| Compound | Symmetry | Case | Functional | Remark | E_surf [J/m²] |
|---|---|---|---|---|---|
| rhenium triboride | P-3m1 | (11-20) face | DFT-r2SCAN | - | 3.36 |
| RuN3F2 | C2/m | (201) face | r²SCAN+rVV10 | - | 0.15 |
| lithium zinc germanate | Pmn2_1 | (010) face | DFT-PBEsol | - | 0.49 |
| ScTiH4 | P4/mmm | (201) surface | r²SCAN+rVV10 | - | 1.58 |
| OsBeSi | Fdd2 | (100) face | DFT-r2SCAN | - | 2.50 |
| Nb5TcNi2B6 | Amm2 | (113) face, spin polarization neglected | DFT-r2SCAN | - | 3.11 |
| ordered GaTiTa0.75Nb0.25O6 | Pm | (100) face | r²SCAN+rVV10 | - | 1.28 |
| La3Cu3Bi2Sb2 | I2_13 | (211) face | DFT-r2SCAN | may be polar | 0.97 |
| LaFe6Pt2TlSb24 | R-3 | (11-20) face, spin polarization neglected | DFT-r2SCAN | may be polar | 0.98 |
| Ti4CO3 | Pm-3m | (100) face | DFT-r2SCAN | - | 1.20 |
| Pb2Ni3O8 | C2/m | (22-1) face, spin polarization neglected | r²SCAN+U | - | 0.94 |
| CoNi3H8 | Pm-3m | (110) face, spin polarization neglected | DFT-PBEsol | - | 1.11 |
| MgAl2Te4 | Amm2 | (031) face | r²SCAN+rVV10 | may be polar | 0.42 |
| Hg2As3P | P21 | (112) surface | DFT-r2SCAN | may be polar | 0.39 |
| defect chalcopyrite zinc gallium selenide | I-4 | (100) face | r²SCAN+rVV10 | - | 0.66 |
| HfWRe2N6 | Cmcm | (001) surface | DFT-r2SCAN | - | 2.39 |
| LiNbO3-type FeInO3 | - | (0001) face | r²SCAN+U | may be polar | 1.39 |
| Zr6RuSi2 | P-62m | (20-21) surface | DFT-r2SCAN | - | 1.83 |
| TlAcO3 | P2_1/m | (110) face | DFT-r2SCAN | - | 0.53 |
| Be5O5H | Cm | (110) surface | DFT-r2SCAN | - | 0.67 |
| LuNiZnSi2 | I-4m2 | (114) face, spin polarization neglected | DFT-r2SCAN | - | 1.57 |
| chromium dinitride | P6_3/mmc | (10-10) face, spin polarization neglected | DFT-r2SCAN | - | 3.10 |
| Ni5PdS4 | C2 | (10-1) face, spin polarization neglected | DFT-r2SCAN | - | 0.91 |
| PbSn2O6 | P2_1/c | (001) face | DFT-r2SCAN | - | 1.33 |